1. La2Cu3Si [Fmmm]: DFT-r2SCAN CIE L* 79, a* value 4, b* (CIELAB color) 14, CIELAB chroma 14
2. PtY4PS2 [P2/m, #10]: DFT-r2SCAN CIE L* 58, a* value -8, b* (CIELAB color) -8, CIELAB chroma 11
3. CoGe4 [P3121, #152]: DFT-r2SCAN CIE L* 83, a* value 0.00, b* (CIELAB color) 0.00, CIELAB chroma 0.00
4. AuCu3-type In3Tm: DFT-r2SCAN CIE L* 89, a* value -1, b* (CIELAB color) 2, CIELAB chroma 3
5. CuRh2Sc4 [R-3m, #166]: DFT-r2SCAN CIE L* 73, a* value 4, b* (CIELAB color) 9, CIELAB chroma 10
6. Ag5Cu2Pd5 [C2/m, #12]: DFT-r2SCAN CIE L* 80, a* value 1, b* (CIELAB color) 5, CIELAB chroma 5
7. InCu2Pd8 [C2/m, #12]: DFT-r2SCAN CIE L* 83, a* value 1, b* (CIELAB color) 4, CIELAB chroma 4
8. NiSi [C2/m, #12]: DFT-r2SCAN CIE L* 75, a* value -1, b* (CIELAB color) 2, CIELAB chroma 3